monoclinic IGZO in P2/m, indium-site tungsten complexed with a gallium vacancy, Ga and Zn ordered in rows, charge +2, spin 1, on the In site with 6 O at a mean 2.19 Å, about C1 symmetry, nucleus: Zn with 4 O at 1.92 to 2.00 Å, 4.09 Å from the atom with the most spin by DD-PBE0 on HSE06 geometries (remark: the isotropic part lacks core polarization) -> isotropic ⁶⁷Zn hyperfine coupling a -13.6 MHz, axial ⁶⁷Zn hyperfine coupling b (A∥ = a + 2b) 1.66 MHz
Ru(0001), with a quarter layer of O in hcp hollows (2×2), reaction MeOH → OMe* + H* (dissociative adsorption), 1.01 nm² cell by RPBE//r²SCAN+rVV10 (remark: r2SCAN+rVV10 missed its lab check on barriers) -> activation barrier (from the adsorbed state) 0.74 eV, transition-state energy (relative to the separated reactants) 0.50 eV, reverse barrier 0.01 eV
a-SiO2 with 4.1 OH/nm², reaction O-H* + Si2H6 → O-SiH3* + SiH4 (first ligand exchange), 1.45 nm² slab cell by ωB97M-V//r²SCAN+rVV10 (remark: not checked against measurements; one patch of a glass that a learned potential made) -> adsorption energy before reaction (negative if bound) -0.56 eV, reaction energy (from the separated reactants to the separated products) -1.19 eV, reaction energy (from the separated reactants to the adsorbed products, before desorption) -1.52 eV, desorption energy of the gaseous product 0.34 eV
MoOCl3(ads) → MoOCl2(ads) + Cl(ads) on the Mo(321) surface by rev-vdW-DF2 (remark: this method puts whole depositions too far uphill) -> reaction energy (each species adsorbed separately) -0.79 eV
AlMe2Cl adsorbed on amorphous HfO2 with 6.7 OH per nm², coverage 0.84 per nm², intact by RPBE-D3//r²SCAN+rVV10 (remark: not checked against measurements; one small patch, and a learned potential made the glass; counts from the monomer, though the vapour can be largely dimers) -> adsorption energy (negative if bound) -1.82 eV
gas-phase reaction SnMe3(NEt2) → SnHMe3 + EtN=CHMe by CCSD(T)//PBE0-D3(BJ) (remark: not checked against measurements) -> reaction enthalpy at 298 K 74.2 kJ/mol
silicon-I, aluminum–vacancy pair, charge 0, spin 1/2, about C2h symmetry, nucleus: Si with 4 Si at 2.34 to 2.36 Å, 2.36 Å from the atom with the most spin, mean of 4 alike by HSE06 hybrid DFT (remark: sensitive to the k-mesh; the isotropic part lacks core polarization) -> isotropic ²⁹Si hyperfine coupling a -2.19 MHz, axial ²⁹Si hyperfine coupling b (A∥ = a + 2b) -2.31 MHz
Ir(111), with a quarter layer of O in fcc hollows (2×2), surface Ir atom (bonded to 9 Ir, and to Cl of the adsorbate; 1.2 Å below the adsorbate-free surface's top heavy atom; one of 2 alike) beside intact adsorbed TiCl4, coverage 0.98 per nm² by RPBE ΔSCF on r²SCAN+rVV10 geometries (remark: its lab check passed, but had no case like this) -> core-level Ir 4f7/2 binding energy (from the Fermi level, calibrated to one measured line) 60.49 eV, core-level Ir 4f7/2 binding-energy shift (relative to the substrate's own line) -0.32 eV
cubic carbon in Fd-3m, substitutional hafnium impurity, charge-neutral by r2SCAN meta-GGA -> distance from Hf to C (the 3 nearest C) 1.88 Å, stretching force constant between Hf and C (the 3 nearest C) 37.4 eV/Å², distance from Hf to C (the 4th nearest C) 2.08 Å, stretching force constant between Hf and C (the 4th nearest C) 18.4 eV/Å²
β-ZrF4(100) slab, reaction Zr* + 4 F* + 4 Si(CH3)3(OCH3)(g) → Zr vacancy + Zr(OCH3)4(g) + 4 SiF(CH3)3(g) at a top Zr atom (originally bonded to 6 F), lateral cell area of 1.54 nm² by ωB97M-V//r²SCAN+rVV10 (remark: r2SCAN+rVV10 missed its lab check on which materials etch) -> overall reaction energy per atom removed 3.27 eV
HfSiO4 with an amorphous structure, reaction Hf-O + NH3 → Hf-NH2 + H-O of one molecule with one Hf-O bond, at one 1.97 Å bond picked for a low transition state and for a low product, with the attacked Hf bonded to 6 O, and the leaving O to 2 Hf at an angle of 107° to the bond, in the product by r²SCAN+rVV10 (remark: a learned potential made the glass; other bonds change too; the attacked bond doesn't fully break) -> Bader charge of the attacked Hf 2.67 e, Bader charge of the leaving O -1.32 e, Bader charge of the molecule's N -1.43 e, Bader charge of the transferred H 0.66 e
gaseous ReI, name: rhenium monoiodide by ωB97M-V//ωB97X-D3(BJ) (remark: a ground state's spin is unsure) -> electronic energy of the quintet relative to the septet 0.01 eV
In-Ga-Zn oxide (amorphous, 2:1:1 metal atomic ratio), Ga atom (bonded to 4 O; 3.51 Å from the defect) at interstitial H (charge +1; as a hydroxyl; nearest metals Zn at 2.5 Å, In at 2.7 Å, In at 2.8 Å, In at 3.2 Å and In at 3.2 Å) by LAK on r²SCAN geometries (remark: such values missed their lab check; a learned potential made the glass) -> quadrupole coupling C_Q of ⁷¹Ga 11.7 MHz